DFT results

[r2SCAN+rVV10] M-phase (P21/c) HfO2 (111) film with 6 layers of metal ions and vacuum on both sides, bare, doped with 1 Ti for Hf per 49 Å² cell, dopants in the second cation layer (remark: not checked against measurements): average effective coordination number (ECN) of titanium atoms = 5.6, mean Ti–ligand bond length = 1.990 angstrom, average q_Bader(Ti) = 2.34 e, bond-vector change averaged over bonds far from the dopants = 0.00 angstrom